Computed values

migration of the complex of substitutional S and a vacancy on Al sites along the Σ3 (111) symmetric tilt grain boundary about [1-10] in CsCl-structured IrAl
functional: RPBE
remark: not checked against measurements
defect segregation energy with respect to bulk IrAl (negative = bound): 0.19 eV